DFT results

## tetragonal Zr4Fe2IrRh in P4/mmm, tetragonal
PET-OMat-S (machine-learned potential) results
remark: without LO-TO splitting
highest optical phonon frequency at Γ: 243 cm-1

## C6H4ClNO2 in P1, at 2 GPa
rVV10 results
remark: without LO-TO splitting
highest optical phonon frequency at Γ: 3151 cm-1

## orthorhombic PdAg2CuSn2 in Immm, orthorhombic
SevenNet-l3i5 (machine-learned potential) results
remark: without LO-TO splitting
highest optical phonon frequency at Γ: 159 cm-1

## Ru2NiAl in Fm-3m
PET-OMat-S (machine-learned potential) results
remark: without LO-TO splitting
highest optical phonon frequency at Γ: 328 cm-1

## cubic UNi4Al in F-43m, cubic
DFT-HSE06 results
remark: without LO-TO splitting
highest optical phonon frequency at Γ: 386 cm-1

## Ir4Co5Ni in P-6m2
MACE-MPA-0 (machine-learned potential) results
remark: without LO-TO splitting
highest optical phonon frequency at Γ: 251 cm-1

## rhombohedral PbOsF6 in R-3, rhombohedral
DFT-r2SCAN results
remark: without LO-TO splitting
highest optical phonon frequency at Γ: 618 cm-1

## C6H10N2O4 in Ibam, at 1.5 GPa
rVV10 results
remark: without LO-TO splitting
highest optical phonon frequency at Γ: 3130 cm-1

## trigonal InSnO3 in P-31m, trigonal
DFT-PBEsol results
remark: without LO-TO splitting
highest optical phonon frequency at Γ: 683 cm-1

## trigonal HgAsP in P3m1, trigonal
DFT-PBEsol results
remark: without LO-TO splitting
highest optical phonon frequency at Γ: 407 cm-1

## tetragonal C8H32N4O16P4 in I-4, tetragonal, 4 GPa
r2SCAN+D3(BJ) results
remark: without LO-TO splitting
highest optical phonon frequency at Γ: 3492 cm-1

## orthorhombic Zr2WGe6 in C222, orthorhombic
PET-OMat-S (machine-learned potential) results
remark: without LO-TO splitting
highest optical phonon frequency at Γ: 255 cm-1